Computed values

With HSE06, we obtain for Na₂O₃Ti in P1̄, no. 2 a static dielectric constant of 24.6.
Calculations on Br₃I₂Li₅ in Cmc2₁, no. 36 with r²SCAN+D4 yield a static dielectric constant of 4.8.
With r²SCAN+rVV10, we obtain for CsScTe₂ in P6₃/mmc, no. 194 a static dielectric constant of 13.5.
With r2SCAN, we obtain for HfS₆Ti₂ in P2₁/m, no. 11 a static dielectric constant of 78.9.